First-principles data

6-coordinate surface site on α-AlF₃(011̄2), ligand transfer F* + GaCl3 → Cl* + GaFCl2, which hands Cl to a top Al atom (originally bonded to 6 F), 1.92 nm² cell
functional: r²SCAN+rVV10
Cl-Al distance at the transition state (a bond that the reaction forms): 2.52 Å
Ga-F distance at the transition state (a bond that the reaction forms): 1.75 Å
Ga-Cl distance at the transition state (a bond that the reaction breaks): 2.92 Å
F-Al distance at the transition state (a bond that the reaction breaks): 3.88 Å
lower bound on the transition state's imaginary frequency: 40 cm-1